r2SCAN+rVV10 predicts that the reaction Al* + F* + CH4(g) → Al(CH3)* + HF(g) at a top Al atom (originally bonded to 4 F and 2 O) on amorphous AlOF (in a rebuilt form of the surface, 1.39 nm² cell) (remark: not checked against measurements; one site of one small amorphous model) has an energy of reaction for ligand uptake of 2.20 eV.
HSE06-D3(BJ)//r2SCAN+rVV10 gives the reaction Al(NMe2)2* + F* + Ga(NMe2)3(g) → Al(NMe2)3* + GaF(NMe2)2(g) at a top Al atom (originally bonded to 3 F and 3 O) on fluorinated (0001)-oriented alpha-phase Al₂O₃, fluorine areal density 10.2×10¹⁴ cm⁻² (after surface restructuring, in a cell of 1.37 nm²) (remark: not checked against measurements; a state may be metastable; the starting site has a lower form; the surface has many rebuilt forms, and lower ones may exist) an energy of reaction for ligand uptake of 0.57 eV.
RPBE//r2SCAN+rVV10 gives the reaction In* + F* + Hacac(g) → In(acac)* + HF(g) at a top In atom (originally bonded to 3 O and 3 F) on surface-fluorinated bixbyite In₂O₃(111) (F coverage: 3.4 atoms/nm²) (surface unit cell of 1.78 nm²) (remark: not checked against measurements; a state may be metastable) an energy of reaction for ligand uptake of 0.74 eV.
ωB97M-V//r2SCAN+rVV10 gives the reaction Hf* + F* + Sn(acac)2(g) → Hf(acac)* + SnF(acac)(g) at the added Hf atom (originally bonded to 6 F) on HfF4(100) with one added HfF4 unit (1.52 nm² cell) (remark: not checked against measurements) an energy of reaction for ligand uptake of -1.27 eV.
r2SCAN+rVV10 gives the reaction La* + F* + SiH4(g) → LaH* + SiH3F(g) at a top La atom (originally bonded to 9 F) on LaF₃(0001) (surface unit cell of 1.33 nm²) (remark: not checked against measurements) an energy of reaction for ligand uptake of 1.15 eV.
RPBE//r2SCAN+rVV10 predicts that the reaction Zr(CH3)* + F* + Al(CH3)3(g) → Zr(CH3)2* + AlF(CH3)2(g) at the added Zr atom (originally bonded to 6 F) on β-ZrF₄(100) plus one ZrF₄ formula unit (surface unit cell of 1.54 nm²) (remark: not checked against measurements) has an energy of reaction for ligand uptake of 0.93 eV.
HSE06-D3(BJ)//r2SCAN+rVV10 gives the reaction Sc* + F* + C2H6(g) → Sc(C2H5)* + HF(g) at a top Sc atom (originally bonded to 5 F) on fivefold site of ScF₃(100) (surface unit cell of 1.62 nm²) (remark: not checked against measurements) an energy of reaction for ligand uptake of 2.89 eV.
ωB97M-V//r2SCAN+rVV10 predicts that the reaction Ti* + Hhfac(g) → Ti(hfac)* + H* (on O) at a top Ti atom (originally bonded to 5 O) on bare anatase TiO2(101) (1.55 nm² cell) (remark: not checked against measurements) has an energy of reaction for ligand uptake of -1.52 eV.
ωB97M-V//r2SCAN+rVV10 predicts that the reaction Zr* + NH3(g) → Zr(NH3)* at a top Zr atom (originally bonded to 6 F) on ZrF₄(-111) in the β phase (surface unit cell of 1.80 nm²) (remark: not checked against measurements; a state may be metastable) has an energy of reaction for ligand uptake of -1.22 eV.
ωB97M-V//r2SCAN+rVV10 predicts that the reaction Ga* + CF3COOH(g) → Ga(CF3COO)* + H* (on O) at a top Ga atom (originally bonded to 3 O) on pristine β-Ga₂O₃(010) (surface unit cell of 1.37 nm²) (remark: not checked against measurements; the surface is metastable, as it has a lower form) has an energy of reaction for ligand uptake of -3.44 eV.
HSE06-D3(BJ)//r2SCAN+rVV10 gives the reaction Hf* + F* + CH4(g) → Hf(CH3)* + HF(g) at a top Hf atom (originally bonded to 5 F and 1 O) on a-HfO₂ surface, F surface density 6.7 nm⁻² (surface unit cell of 1.19 nm²) (remark: not checked against measurements; one patch of a glass that a learned potential made; the surface is metastable, as it has a lower form) an energy of reaction for ligand uptake of 2.20 eV.
RPBE//r2SCAN+rVV10 predicts that the reaction Al* + F* + HBr(g) → AlBr* + HF(g) at the added Al atom (originally bonded to 5 F) on alpha-AlF₃ (01-12) slab with one surplus AlF₃ formula unit on the surface (surface unit cell of 1.92 nm²) (remark: not checked against measurements) has an energy of reaction for ligand uptake of 0.34 eV.
HSE06-D3(BJ)//r2SCAN+rVV10 predicts that the reaction Ga* + TMEDA(g) → Ga(TMEDA)* (TMEDA = tetramethylethylenediamine) at a top Ga atom (originally bonded to 5 F) on GaF3(01-12) at its fivefold site (2.01 nm² cell) (remark: not checked against measurements) has an energy of reaction for ligand uptake of -2.89 eV.
rev-vdW-DF2//r2SCAN+rVV10 gives the reaction Sr* + F* + H2(g) → SrH* + HF(g) at a top Sr atom (originally bonded to 7 F) on SrF2(111) (1.29 nm² cell) (remark: not checked against measurements) an energy of reaction for ligand uptake of 2.44 eV.
r2SCAN+rVV10 predicts that the reaction Hf(CH3COO)2* + CH3COOH(g) → Hf(CH3COO)3* + H* (on O) at a top Hf atom (originally bonded to 6 O) on bare monoclinic HfO2(-111) (1.31 nm² cell) (remark: not checked against measurements; a state may be metastable) has an energy of reaction for ligand uptake of -2.03 eV.
HSE06-D3(BJ)//r2SCAN+rVV10 predicts that the reaction Y(acac)* + Hacac(g) → Y(acac)2* + H* (on O) at a top Y atom (originally bonded to 5 O) on clean (111) surface of bixbyite Y₂O₃ (surface unit cell of 1.94 nm²) (remark: not checked against measurements; a state may be metastable) has an energy of reaction for ligand uptake of -2.05 eV.